Calculated properties

Calculations on a neutral Al interstitial in CuAlGe [F-43m] (24-atom cell, from the pure elements) with HSE06 (remark: doubtful: it includes the strain energy of another functional's geometry) yield a formation energy of 2.1 eV.

With r²SCAN+D3(BJ), we obtain for a neutral missing Ta atom (V_Ta) in TiTaAl4 [I-4m2] (24-atom cell, from the pure elements) a formation energy of 1.3 eV.